{"formula": "CsRbV₂N₄", "sg": "F4̄3m, cubic", "case": "uniaxially strained by +1% along [110]", "xc": "DFT-LDA", "ΔE vs. the undeformed cell [meV atom⁻¹]": 0.624, "uniaxial tensile stress (negative in compression) [GPa]": 1.161}
{"formula": "In₅GaP₄Sb₂", "sg": "C222, orthorhombic", "case": "uniaxially strained by +1% along [010]", "xc": "DFT (PBEsol)", "ΔE vs. the undeformed cell [meV atom⁻¹]": 0.433, "uniaxial tensile stress (negative in compression) [GPa]": 0.519}
{"formula": "SiO₂", "sg": "P2₁/c, monoclinic", "case": "(100) plane strained biaxially by -0.75%", "xc": "MACE-MPA-0 (machine-learned potential)", "ΔE vs. the undeformed cell [meV atom⁻¹]": 0.323, "avg. in-plane stress (+ = tension) [GPa]": -0.437}
{"formula": "β-TeO₃", "case": "(0001) plane strained biaxially by -3%", "xc": "DFT (PBEsol)", "ΔE vs. the undeformed cell [meV atom⁻¹]": 10.15}